DFT results

| Compound | Symmetry | Theory | Remark | Energy of mixing ΔE<sub>mix</sub> (reference states: HfSi and HfGe, both in space group Fm-3m) [meV per atom] |
|---|---|---|---|---|
| Hf4Si3Ge | Pm-3m | sX-LDA | doubtful: it includes the strain energy of another functional's geometry | 2.469 |